DFT results

With r2SCAN+rVV10, we obtain for Cl₆NaTcTl (No. 163) a field gradient Vzz (Tc) of -0.10 ×10²¹ V/m², a field gradient's asymmetry (Tc) of 0.49, a quadrupole coupling size (Tc) of 0.311 MHz, a highest NQR line (Tc) of 0.051 MHz, a field gradient Vzz (Cl) of 15.4 ×10²¹ V/m² and a field gradient's asymmetry (Cl) of 0.17.
With r2SCAN+U, we obtain for CrHfVO6 (P42nm) a field gradient Vzz (Cr) of 2.23 ×10²¹ V/m², a field gradient's asymmetry (Cr) of 0.47, a quadrupole coupling size (Cr) of 8.10 MHz, a highest NQR line (Cr) of 4.20 MHz, a field gradient Vzz (Hf) of 13.1 ×10²¹ V/m² and a field gradient's asymmetry (Hf) of 0.01.
With r2SCAN+rVV10, we obtain for As₃Ge₂Si (No. 12) a field gradient Vzz (Si) of -2.48 ×10²¹ V/m² and a field gradient's asymmetry (Si) of 0.02.
With r2SCAN+rVV10, we obtain for Ca₂Cl₈NaTl (No. 10) a field gradient Vzz (Ca) of -1.15 ×10²¹ V/m², a field gradient's asymmetry (Ca) of 0.98, a quadrupole coupling size (Ca) of 1.14 MHz and a highest NQR line (Ca) of 0.218 MHz.